DFT results

non-crystalline SiO2 carrying 4.1 fluorine atoms per nm² of surface, C atom (in C2H4O; bonded to 3 H and C) of reacted MeCHO (inserted into a surface Si-O bond), adsorbate coverage of 0.69 per nm² by PBEsol ΔSCF on r²SCAN+rVV10 geometries (remark: its lab check passed, but had no case like this; one small patch, and a learned potential made the glass; the surface is metastable, as it has a lower form; other products may be lower) => C 1s XPS peak position on a binding-energy scale zeroed at the adsorbate-free surface's vacuum level and calibrated with one measured line 290.59 eV